Calculated properties

surface-bound AlHCl on aluminum-terminated Al3Ti(110); rev-vdW-DF2; smallest bond length between Al of the adsorbate and Ti of the surface: 2.61 Å; minimum Al-Al bond length between adsorbate and surface: 2.64 Å; smallest bond length between H of the adsorbate and Al of the surface: 1.75 Å; Al–Cl bond distance in the adsorbate: 2.14 Å; Al–H bond distance in the adsorbate: 1.81 Å